DFT results

r2SCAN meta-GGA run on InCu₂Pd₃ (space group No. 65) finished: cell length a = 4.173 Å, lattice parameter b = 12.54 Å, unit-cell parameter c = 6.672 Å, volumetric mass density = 10.68 g/cm3, mean nearest-neighbour distance = 2.621 Å, shortest interatomic contact = 2.578 Å